| crystal | symmetry | case | theory | remark | result |
|---|---|---|---|---|---|
| Al5RhZr | P4/mmm | Zn-for-Al substitution (12-fold site), dopant: Zn, 2.5% | DFT (PBEsol) | - | density of states within about 0.4 eV of the Fermi level 0.312 states/eV per atom |
| Ti2Co | I4/mcm | neutral Co vacancy, 24-atom cell | DFT (PBEsol) | - | density of states within about 0.4 eV of the Fermi level 1.485 states/eV per atom |
| AgF3 | Im-3 | - | HSE06 hybrid DFT | - | density of states within about 0.4 eV of the Fermi level 0.197 states/eV per atom |
| HfZrGe2As2 | P4mm | neutral As vacancy (5-fold site), 24-atom cell | DFT-LDA | - | density of states within about 0.4 eV of the Fermi level 0.401 states/eV per atom |
| Ti3MgN | R-3m | - | DFT (PBEsol) | - | density of states within about 0.4 eV of the Fermi level 0.717 states/eV per atom |
| AlB2-type HfB2 | P6/mmm | - | r2SCAN+SOC | - | density of states within about 0.4 eV of the Fermi level 0.093 states/eV per atom |
| ε-TiO | - | Nb-for-Ti substitution (3-fold site), 1/18 substitution | GFN1-xTB (tight binding) | doubtful: the average over energy may be far from the value at the Fermi level itself, and can even change the other way | density of states within about 0.4 eV of the Fermi level 1.628 states/eV per atom |
| NiCo3Se2S6 | C2/m | - | rVV10 | - | density of states within about 0.4 eV of the Fermi level 0.684 states/eV per atom; energy of mixing from Co3NiSe8 and Co3NiS8 in the C2/m structure 5.037 meV/atom |